Simulation summary

| crystal | space group | method | remark | E_f [eV per atom] | expt. |
|---|---|---|---|---|---|
| Sc5AlN6 | P-6m2 | PBE | doubtful: it includes the strain energy of another functional's geometry | -1.66 | - |
| LuBiAl2O6 | P4/mmm | PBEsol | - | -2.68 | - |
| YAlO3 | R-3c | r2SCAN | doubtful: it includes the strain energy of another functional's geometry | -3.60 | YAlO3 (perovskite, Pnma): formation enthalpy -1813.4 kJ/mol, or -3.7589 eV/atom (298 K) |
| V2RuCoGe2 | Pmn21 | PBEsol | - | -0.28 | - |
| Ca3PbF8 | Pm-3m | rSCAN | doubtful: it includes the strain energy of another functional's geometry | -3.80 | - |
| antifluorite Na2Se | Fm-3m | PW91 | - | -1.16 | formation enthalpy -343 kJ/mol (cubic, 298 K) |
| Fe3Sn | Fm-3m | LDA | doubtful: it includes the strain energy of another functional's geometry | 0.12 | - |
| SrLa | P-6m2 | LDA | - | 0.17 | - |
| ZrTaN2 | P4/mmm | r2SCAN | doubtful: it includes the strain energy of another functional's geometry | -1.47 | - |
| ordered Zr0.5Hf0.5O2 | P-4m2 | PBE | doubtful: it includes the strain energy of another functional's geometry | -3.48 | - |
| MgCd2SSe2 | Imm2 | PET-OMAD-S (machine-learned potential) | - | -0.82 | - |
| τ-MnAl | - | r2SCAN | doubtful: it includes the strain energy of another functional's geometry | -0.31 | MnAl (phase not stated): formation enthalpy -43.4 kJ/mol |